Compound, Case, Theory, Remark, Result
(101) surface of α-cristobalite SiO2 with 4.9 Q³ silanols/nm², "band of the O-H stretch of OH bonded to Si (2 modes per cell) at the reacting site before the step Mo(CO)6 → Mo(CO)5* + CO, 1.6 nm² surface cell", rev-vdW-DF2, -, d_avg of the bonds involved in the stretching mode 0.976 Å
"Si(100)-(2×1), with one H on each dimer atom", "band of the Si-H stretch of SiH bonded to three Si (one mode per cell) at the reacting site before the step Si-H* + HfCl4 → Si-Cl* + HfHCl3, 1.2 nm² cell", r2SCAN+rVV10, -, d_avg of the bonds involved in the stretching mode 1.493 Å; bond-projected interatomic force constant in Cartesian coordinates 16.1 eV/Å²
β-Si3N4(0001) with NH2 and NH coverages of 6.0 and 6.0 nm⁻², "band of the antisymmetric N-H stretch of NH2 bonded to Si (one mode per cell) at the reacting site before the step N-MoF5* + N2H4 → N-MoF4(NHNH2)* + HF (earlier: MoF6 binds at N-H and loses F as HF; one surface proton had also moved), 1.5 nm² surface cell", DFT-PBEsol, -, d_avg of the bonds involved in the stretching mode 1.022 Å
"hydroxylated m-HfO2(-111) with 2.3 terminal OH, 2.3 bridging OH and 2.3 adsorbed H2O per nm²", "band of the O-H stretch of hydrogen-bonded OH bonded to two Hf (3 modes per cell), 1.3 nm² surface cell", DFT-PBEsol, -, d_avg of the bonds involved in the stretching mode 0.992 Å
H–Ge(100)(2×1) with one Ge–H bond per dimer atom, "band of the Ge-N stretch of N bonded to two C and Ge (mixed with the skeletal bend at N bonded to two C and Ge; one mode per cell) at the reacting site after the step Ge-H* + SiMe3(NMe2) → Ge-NMe2* + SiHMe3, 1.3 nm² surface cell", DFT-PBEsol, the product may have lower forms, d_avg of the bonds involved in the stretching mode 1.858 Å